DFT results

Q: What does r2SCAN give for CsVTeO6 (Ima2)?
A: The theoretical smallest direct band-gap energy Eg,dir is 2.34 eV.

Task: estimate the r2SCAN result for CrNb₄Te₄ (I4/m, no. 87).
Answer: theoretical smallest direct band-gap energy Eg,dir 0.49 eV

Q: What does HSE06 give for PrAgBr₄ (P3, no. 143) (remark: 4f levels left out)?
A: The theoretical smallest direct band-gap energy Eg,dir is 4.13 eV.

Q: What does HSE06 give for CaHg₂TiF₆ (Fm-3m, no. 225)?
A: The theoretical smallest direct band-gap energy Eg,dir is 2.20 eV.

Task: estimate the HSE06 result for Na3LiTi2O6 (C2/c).
Answer: theoretical smallest direct band-gap energy Eg,dir 5.07 eV, density ρ 3.58 g cm⁻³ and signed distance to the hull of all other phases (positive above) 11 meV/atom

Task: estimate the r2SCAN result for RbTaMoO₆ (P1, no. 1).
Answer: theoretical smallest direct band-gap energy Eg,dir 3.10 eV

Task: estimate the HSE06 result for Li₂TiBr₆ (P-31m, no. 162).
Answer: theoretical smallest direct band-gap energy Eg,dir 2.61 eV

Task: estimate the HSE06 result for Cs₂CuScCl₆ (I4/mmm, no. 139) (non-spin-polarized).
Answer: theoretical smallest direct band-gap energy Eg,dir 3.81 eV and density ρ 3.54 g cm⁻³

Q: What does HSE06 give for TeCl (R-3m, no. 166)?
A: The theoretical smallest direct band-gap energy Eg,dir is 1.38 eV.

Q: What does r2SCAN give for Ag₃Sb₂Br₉ (P3, no. 143)?
A: The theoretical smallest direct band-gap energy Eg,dir is 2.17 eV.

Q: What does r2SCAN+rVV10 give for LiGeBO₄ (I-4, no. 82)?
A: The theoretical smallest direct band-gap energy Eg,dir is 5.81 eV.

Q: What does HSE06 give for KTl₂NbTe₄ (I-42m, no. 121)?
A: The theoretical smallest direct band-gap energy Eg,dir is 1.85 eV.

Q: What does HSE06 give for KNa2AlF6 (Fm-3m)?
A: The theoretical smallest direct band-gap energy Eg,dir is 7.49 eV.

Task: estimate the HSE06 result for KAlHF₃ (Cm, no. 8).
Answer: theoretical smallest direct band-gap energy Eg,dir 7.66 eV

Q: What does HSE06 give for gallium antimonate (Cmmm, no. 65)?
A: The theoretical smallest direct band-gap energy Eg,dir is 3.05 eV.

Q: What does r2SCAN+rVV10 give for RaBiO₂Br (I4₁/amd, no. 141)?
A: The theoretical smallest direct band-gap energy Eg,dir is 3.43 eV.

Q: What does HSE06 give for scandium aluminate (C2/m, no. 12)?
A: The theoretical smallest direct band-gap energy Eg,dir is 6.37 eV.

Q: What does HSE06 give for tetragonal barium peroxide?
A: The theoretical smallest direct band-gap energy Eg,dir is 3.72 eV, the density ρ is 5.66 g cm⁻³ and the signed distance to the hull of all other phases (positive above) is -205 meV/atom.
As measured, BaO2 (I4/mmm) has a density of 5.43 g/cm³ (tetragonal).

Task: estimate the HSE06 result for SnGe2S3 (P3m1).
Answer: theoretical smallest direct band-gap energy Eg,dir 2.39 eV

Task: estimate the HSE06 result for TiSi₂O₆ (C2/c, no. 15).
Answer: theoretical smallest direct band-gap energy Eg,dir 6.22 eV

Task: estimate the PBEsol result for Pd2TiTe2 (P-4m2).
Answer: theoretical smallest direct band-gap energy Eg,dir 0.72 eV

Task: estimate the HSE06 result for Si₂As₂Te (Imm2, no. 44).
Answer: theoretical smallest direct band-gap energy Eg,dir 0.70 eV and density ρ 4.41 g cm⁻³

Q: What does HSE06 give for ordered K₀.₂₅Na₀.₇₅H (Pm-3m, no. 221)?
A: The theoretical smallest direct band-gap energy Eg,dir is 4.55 eV.

Task: estimate the r2SCAN+rVV10 result for CsGeF₃ (R3m, no. 160).
Answer: theoretical smallest direct band-gap energy Eg,dir 4.16 eV